First-principles data

| Formula | Case | Method | e²qQ/h for ⁶⁹Ga [MHz] | net spin within the atom's Voronoi cell [electrons] |
|---|---|---|---|---|
| gallium mononitride | gallium vacancy defect, charge 0, spin 3/2, about C3v symmetry, nucleus: Ga with 4 N at 1.92 to 1.96 Å, 1.92 Å from the atom with the most spin, mean of 6 alike | r²SCAN on HSE06 geometries | 8.29 | -0.005 |